DFT results

CoMn4Li7O12 in No. 5
functional: rSCAN
remark: not the ground state
largest local spin magnetic moment μ_spin: 3.651 Bohr magnetons